Calculated properties

| formula | space group | system | method | remark | ionization energy [eV] |
|---|---|---|---|---|---|
| Ba2MgBi2 (110) | Cmc21, orthorhombic | 19.2 Å thick film | LDA | - | 2.5 |
| InBiSe2 (11-20) | R3m, rhombohedral | 8.4 Å thick film | optB86b-vdW | - | 4.8 |
| AcZnPO (100) | P4/nmm, tetragonal | 18.3 Å thick film | HSE06 | - | 4.0 |
| TiSiC2 (11-20) | P3m1, trigonal | 8.1 Å thick film | HSE06 | - | 4.7 |
| Hf2S3Se | Pm | sheet, 2 layers | GAM | doubtful | 5.9 |
| Cs2PbF2Cl2 (100) | I4/mmm, tetragonal | 7.3 Å thick film | r2SCAN | - | 5.3 |
| calcium metagermanate perovskite (001) | Pnma, orthorhombic | 7.9 Å thick film | LDA | - | 6.4 |
| Li2O | P42/mnm | (100) surface, 10.7 Å film | PBEsol | - | 3.2 |
| NbO2I | Pnma | sheet, 1 layer | rev-vdW-DF2 | - | 5.8 |
| GaAl2N3 | I-4m2 | (100) surface, 6.3 Å film | TM | - | 5.7 |
| ordered Cs0.6Rb0.4I (100) | C2/m, monoclinic | 15.3 Å thick film | r2SCAN | - | 5.0 |
| tetragonal sodium thioantimonate (100) | - | 10.6 Å thick film | TM | - | 6.2 |
| CaMnCl4 | P2/m, monoclinic | sheet, 1 ML | LDA | - | 6.8 |
| IrF3 | R-3c | (10-10) surface, 5.7 Å film | PBEsol | - | 6.3 |
| ordered Mg0.2Cd0.8O (001) | I4/m, tetragonal | 9.2 Å thick film | HSE06 | - | 5.5 |
| KCrS2 | P-3m1 | (10-10) surface, 6.2 Å film | HSE12 | - | 5.3 |
| ordered Mg0.2Cd0.8S (11-20) | R3m, rhombohedral | 8.2 Å thick film | PBEsol | - | 6.1 |
| InGa2Te2Se | Cm, monoclinic | sheet, number of layers: 2 | PBEsol+D3 | - | 5.0 |
| ordered InP0.8Sb0.2 (010) | Cm, monoclinic | 4.2 Å thick film | PBEsol | - | 5.2 |
| CdO (cadmium oxide) | P63/mmc, hexagonal | (0001) surface, 7.1 Å thick film | r²SCAN+rVV10 | - | 5.5 |
| ordered Cs0.5Rb0.5InO (010) | Cm, monoclinic | 3.6 Å thick film | r2SCAN | doubtful: the cells may differ in a second way, such as a distortion that only some of them made, so their differences needn't come from the stated change | 3.2 |
| CrSbS3 (chromium antimony trisulfide) | Pnma, orthorhombic | (001) surface, 6.3 Å thick film | mBEEF | - | 5.6 |
| ScBiTe3 | - | neutral scandium-on-bismuth antisite in a sheet, supercell of 35 atoms | HSE06 | doubtful | 6.5 |
| InGa4AsSb4 | Cm | (010) surface, 4.3 Å film | r2SCAN | - | 5.1 |